## Ba$_{2}$RuZnO$_{6}$ (space group Fm$\bar{3}$m, cubic), ε = +2% along [111], all other strain components zero
DFT (r2SCAN) results
remark: not the ground state; without LO-TO splitting
highest Γ-point phonon frequency: 698 cm⁻¹

## MgAg$_{2}$Cu (space group I4/mmm, tetragonal), (110)-plane biaxial strain: +1.2%
PET-OMAD-S (machine-learned potential) results
remark: without LO-TO splitting
highest Γ-point phonon frequency: 264 cm⁻¹

## Mg$_{2}$Rh$_{3}$In (space group Cmmm, orthorhombic), uniaxial strain ∥ [100]: -2.25%
PET-OMat-S (machine-learned potential) results
remark: without LO-TO splitting
highest Γ-point phonon frequency: 303 cm⁻¹

## Sr$_{6}$Bi$_{3}$IBr$_{2}$ (space group C2/m, monoclinic)
MACE-MPA-0 (machine-learned potential) results
remark: without LO-TO splitting
highest Γ-point phonon frequency: 121 cm⁻¹

## AuCu$_{2}$Ag (space group Pmmm, orthorhombic)
DFT (PBEsol) results
remark: without LO-TO splitting
highest Γ-point phonon frequency: 209 cm⁻¹

## ordered Si$_{0.5}$Ge$_{0.125}$Sn$_{0.375}$ (space group P2, monoclinic)
DFT-LDA results
remark: without LO-TO splitting
highest Γ-point phonon frequency: 429 cm⁻¹

## HfS3 (space group P21/m)
DFT-LDA results
remark: without LO-TO splitting
highest Γ-point phonon frequency: 497 cm⁻¹
measured: highest zone-centre phonon = 525 cm⁻¹ (ZrSe3 type, Bu mode, S-S pair stretch, infrared transmission)

## hcp In
DFT (PBEsol) results
remark: without LO-TO splitting
highest Γ-point phonon frequency: 123 cm⁻¹

## ordered CaS$_{0.5}$Se$_{0.5}$ (space group R$\bar{3}$m, rhombohedral), (0001)-plane biaxial strain: +1.5%
DFT (r2SCAN) results
remark: without LO-TO splitting
highest Γ-point phonon frequency: 261 cm⁻¹

## Ta$_{2}$CrIr (space group P4/mmm, tetragonal)
optB88-vdW results
remark: without LO-TO splitting
highest Γ-point phonon frequency: 268 cm⁻¹

## Ca2MnN2 (space group C2/m)
DFT (PBEsol) results
remark: without LO-TO splitting
highest Γ-point phonon frequency: 699 cm⁻¹

## SeS (space group P1), +1.5% biaxial strain in the (010) plane
rVV10 results
remark: doubtful: it relaxed to a cell whose proportions differ from the given one's by over 8%; without LO-TO splitting
highest Γ-point phonon frequency: 385 cm⁻¹